Simulation summary

Crystal & Theory & Remark & Stable charge state at midgap Fermi level [e] & Upper limit of the stable charge-state range [e] & Lowest accessible stable charge state q [e] \\
\hline
substitutional chlorine on the sulfur sublattice of an unsupported 2H-WS2 monolayer at 2% tensile biaxial strain & dielectric-dependent range-separated hybrid r2SCAN & - & 1 & 1 & 0.00 \\
Se-substitutional Fe in freestanding ML 2H-MoSe2 & dielectric-dependent range-separated hybrid r2SCAN & - & 0.00 & 1 & -1 \\
free-standing 2H-phase MoS2 monolayer with one S atom replaced by CH2 & dielectric-dependent range-separated hybrid r2SCAN & a charge is only barely stable & 0.00 & 0.00 & -1 \\
Se-substitutional W in freestanding ML 2H-WSe2 & dielectric-dependent range-separated hybrid r2SCAN & - & 0.00 & 1 & -1 \\